Calculated properties

r²SCAN predicts that tetragonal Ba4Zn2O (#139) has an E_form of -0.8 eV/atom.
r²SCAN predicts that rhombohedral RbCu3Al4O8 (#166) has an E_form of -2.3 eV/atom.
r²SCAN gives tetragonal CaTh(AsO4)2 (#82) an E_form of -2.5 eV/atom.
PBEsol gives orthorhombic LaCeNiCu2 (#63) an E_form of -0.2 eV/atom.
r2SCAN+rVV10 gives triclinic ordered NaIn0.4Ga0.6O2 (#2) an E_form of -2.0 eV/atom.
r2SCAN+rVV10 gives orthorhombic CuSn2As3 (#36) an E_form of 0.0 eV/atom.
r2SCAN+rVV10 predicts that monoclinic ordered In2Se2.5S0.5 (#12) has an E_form of -0.6 eV/atom.
r²SCAN gives Mg16Cu9Si2 (P312) (no spin) an E_form of -0.1 eV/atom.
HSE06 gives monoclinic Ca9Sc2O12 (#12) an E_form of -3.1 eV/atom.
r²SCAN predicts that Mn2Co3Ni (Cmmm) has an E_form of -0.1 eV/atom.
r²SCAN predicts that tetragonal BaSnAs2 (#122) has an E_form of -0.7 eV/atom.
r2SCAN0 predicts that rhombohedral BiSc7In8F48 (#148) has an E_form of -3.5 eV/atom.